First-principles data

formula & case & functional & remark & result \\
\hline
CH3CH2OH adsorbed on the W(110) surface & - & optB88-vdW//rev-vdW-DF2 & the same calculation in rev-vdW-DF2 missed its lab check & adsorption energy (negative values indicate binding) -1.01 eV; energy of formation from CH4(g), H2O(g) and H2(g) 0.64 eV \\
a-HfO2 (6.7 OH/nm²) & reaction [C6H13S]* + HfCl4 → Cl* + [C6H13S]HfCl3 at a full inhibitor layer of hexanethiol (bound by HexSH + OH* → C6H13S* + H2O; 4.2 per nm²), 1.19 nm² supercell, gas pressure 10 Pa & transition-state theory on HSE06-D3(BJ)//r2SCAN+rVV10 & not checked against measurements; from a constrained structure, not a true saddle; one patch of a glass that a learned potential made; the top may be a constrained point on the way into the layer; with estimated vibrations & Arrhenius Ea of the reaction from the adsorbed state at 250 °C 1.19 eV; base-10 logarithm of the unimolecular rate constant from the adsorbed state in s⁻¹ at 250 °C 1.6; log10 of the reaction probability at 250 °C -5.6 \\